Computed values

a free-standing (110) film of 8 cation layers cut from polar orthorhombic (Pca21) Hf0.5Zr0.5O2 (polar axis c, Hf and Zr in alternate planes, with 1 HCl taken up on each face per 37 Å² cell) was studied in r2SCAN+rVV10 (remark: not checked against measurements), where its ⟨d(Cl–cation)⟩ for surface Cl bound to 1 cation equals 2.44 Å, its mean net atomic charge from Bader analysis for surface chlorine bound to 1 cation equals -0.69 e, its average metal–oxygen bond distance for surface O bonded to 3 cations equals 2.10 Å, its mean Bader charge q_B of μ_3-O at the surface equals -1.30 e, its mean cation–OH bond distance for 2-fold coordinated OH at the surface equals 2.19 Å and its mean Bader charge of surface μ_2-OH equals -0.70 e.